Computed values

Within DFT (r2SCAN), neutral sulfur on the tellurium site in HgZn<sub>2</sub>S<sub>2</sub>Te (space group P3m1) (24-atom cell) is found to have an average outward displacement of the defect's nearest neighbors of -0.203 angstrom and a largest displacement magnitude among host-lattice atoms of 0.210 angstrom.

A neutral vacancy on the tellurium sublattice (site 3 of 5) in HfPd<sub>4</sub>Te<sub>5</sub>Se<sub>5</sub> (space group P3m1) (45-atom cell) was studied in r2SCAN+rVV10, where its average outward displacement of the defect's nearest neighbors equals -0.048 angstrom and its largest displacement magnitude among host-lattice atoms equals 0.193 angstrom.

Within DFT (r2SCAN), neutral silver on the tellurium site in Sc<sub>6</sub>AgTe<sub>2</sub> (space group P-62m) (27-atom cell) is found to have an average outward displacement of the defect's nearest neighbors of -0.022 angstrom and a largest displacement magnitude among host-lattice atoms of 0.061 angstrom.

A neutral N vacancy (next to 1 In, 4 Sc and 1 Y) in YSc2InN4 (space group C2/m) (32-atom cell) was studied in DFT (r2SCAN), where its average outward displacement of the defect's nearest neighbors equals 0.080 angstrom and its largest displacement magnitude among host-lattice atoms equals 0.267 angstrom.

Within DFT (r2SCAN), a neutral Si vacancy (next to 1 Pd, 6 Ru and 2 Zr) in Zr2Ru3PdSi3 (space group Amm2) (36-atom cell) is found to have an average outward displacement of the defect's nearest neighbors of -0.116 angstrom and a largest displacement magnitude among host-lattice atoms of 0.457 angstrom.

Within hybrid DFT (HSE06), a neutral Br vacancy in BaClBr (space group Pnma) (24-atom cell) is found to have an average outward displacement of the defect's nearest neighbors of -0.054 angstrom and a largest displacement magnitude among host-lattice atoms of 0.096 angstrom.

Within DFT (r2SCAN), a neutral vacancy on the rhodium sublattice (11-fold site) in ZrRh<sub>3</sub>Ge<sub>2</sub> (space group P6<sub>3</sub>/mmc) (36-atom cell) is found to have an average outward displacement of the defect's nearest neighbors of -0.069 angstrom and a largest displacement magnitude among host-lattice atoms of 0.166 angstrom.

Neutral antimony on the arsenic site (site 2 of 3) in ordered InAs<sub>0.875</sub>Sb<sub>0.125</sub> (space group I-42m) (32-atom cell) was studied in DFT (r2SCAN), where its average outward displacement of the defect's nearest neighbors equals 0.124 angstrom and its largest displacement magnitude among host-lattice atoms equals 0.132 angstrom.

A neutral V-on-Ga antisite (site 2 of 2) in V12Ga3Sn (space group Pmmm) (32-atom cell) was studied in DFT (r2SCAN), where its average outward displacement of the defect's nearest neighbors equals -0.022 angstrom and its largest displacement magnitude among host-lattice atoms equals 0.060 angstrom.

Neutral selenium on the platinum site (site 3 of 4) in ordered PtSe<sub>1.5</sub>Te<sub>0.5</sub> (space group P3m1) (36-atom cell) was studied in r2SCAN+D3(BJ), where its average outward displacement of the defect's nearest neighbors equals 0.144 angstrom and its largest displacement magnitude among host-lattice atoms equals 0.226 angstrom.

Within hybrid DFT (HSE06), a neutral vacancy on the astatine sublattice in MgH<sub>4</sub>O<sub>2</sub>At<sub>2</sub> (space group C2/m) (36-atom cell) is found to have an average outward displacement of the defect's nearest neighbors of -0.028 angstrom and a largest displacement magnitude among host-lattice atoms of 0.692 angstrom.

Within DFT (r2SCAN), a neutral vacancy on the niobium sublattice (site 2 of 3) in SrNb<sub>7</sub>O<sub>9</sub> (space group P4/mmm) (34-atom cell) is found to have an average outward displacement of the defect's nearest neighbors of 0.062 angstrom and a largest displacement magnitude among host-lattice atoms of 0.398 angstrom.

A neutral vacancy on the sulfur sublattice (2-fold site) in Sb<sub>2</sub>S<sub>2</sub>Se (space group C2/m) (30-atom cell) was studied in rVV10, where its average outward displacement of the defect's nearest neighbors equals -0.048 angstrom and its largest displacement magnitude among host-lattice atoms equals 0.195 angstrom.

A neutral vacancy on the hydrogen sublattice in Fr<sub>2</sub>PdH<sub>6</sub> (space group Fm-3m) (36-atom cell) was studied in hybrid DFT (HSE06), where its average outward displacement of the defect's nearest neighbors equals 0.032 angstrom and its largest displacement magnitude among host-lattice atoms equals 0.058 angstrom.

A neutral Zn-on-Ni antisite (11-fold site) in ZrNi5Zn7 (space group C2) (26-atom cell) was studied in DFT (r2SCAN), where its average outward displacement of the defect's nearest neighbors equals 0.043 angstrom and its largest displacement magnitude among host-lattice atoms equals 0.134 angstrom.

Within DFT (PBEsol), a neutral vacancy on the indium sublattice in MgIn<sub>2</sub> (space group I4/mmm) (27-atom cell) is found to have an average outward displacement of the defect's nearest neighbors of -0.037 angstrom and a largest displacement magnitude among host-lattice atoms of 0.106 angstrom.